According to r2SCAN meta-GGA, Sn4GeSi3 in R3m (+2.25% shear strain between [1-100] and [0001]) has a calculated bandgap energy of 0.00 eV. According to HSE06 hybrid DFT, Al₄Cu₂Ag in I4/mmm has a calculated bandgap energy of 0.00 eV. At the DFT-LDA level, MoWSiGe₃ in Cm shows a calculated bandgap energy of 0.00 eV. According to HSE06 hybrid DFT, AuAgBeGeO₄ in I4̄ has a calculated bandgap energy of 1.09 eV. According to HSE06 hybrid DFT, Si₆CSn₄Ge in P1 has a calculated bandgap energy of 0.36 eV. According to evGW0@r2SCAN, LiNa₄I₅ in Immm has a calculated bandgap energy of 6.16 eV. At the DFT (PBEsol) level, GaGeO3 in P-31m shows a calculated bandgap energy of 2.27 eV. At the DFT (PBEsol) level, SnPbSSe in P2/m (+1.6% biaxial strain in the (010) plane, other dimensions held) shows a calculated bandgap energy of 0.00 eV. At the rMS-RPBEl level, PdSrO₃ in P6₃22 shows a calculated bandgap energy of 2.06 eV. According to PBEsol+SOC, TiSi in P4/mmm has a calculated bandgap energy of 0.00 eV. Experimentally, TiSi (Pnma) has a band gap of 0 eV (metallic, no gap). According to DFT-LDA, CNH₆F in R3m has a calculated bandgap energy of 6.04 eV. According to rev-vdW-DF2, GaInSe₃ in Cc has a calculated bandgap energy of 0.79 eV.